First-principles data

AlP3Sc2 (P-6m2, no. 187), 7.5 GPa / DFT-r2SCAN / lattice constant a 3.595 Å / lattice constant c 9.198 Å / density 3.384 g/cm³ / mean distance to the nearest neighbour 2.566 Å / shortest distance from Al to its first shell of neighbours 2.527 Å / longest distance from Al to its first shell of neighbours 2.527 Å
B2CaO6Pt (R-3, no. 148), +1% (10-10) biaxial strain / DFT-PBE / volume 11.1 Å³ per atom
C2Hf4N3Ti (R3m, no. 160), -1.5% [0001] uniaxial strain / DFT-r2SCAN / density of states within about 0.2 eV of the Fermi level 0.241 states/eV per atom / energy relative to the unstrained cell 3.687 meV/atom / uniaxial stress, positive in tension -6.812 GPa
ClFLi2 (P4/mmm, no. 123), uniaxial strain ∥ [100]: +3%, transverse dimensions constant / HSE06@PBE / calculated band gap 7.83 eV